Calculated properties

- bare amorphous HfO2, reaction Ru(tmm)(CO)3 → Ru(tmm)(CO)2* + CO (Ru(tmm)(CO)3 = tricarbonyl(trimethylenemethane)ruthenium) at a full inhibitor layer of aniline (bound by aniline → C6H6N* + H*; 1.7 per nm²), 1.19 nm² cell: r2SCAN+rVV10 (remark: an unconfirmed saddle; one patch of a glass that a learned potential made) reacting Ru-O distance at the transition state 2.64 Å, reacting Ru-C distance at the transition state 2.59 Å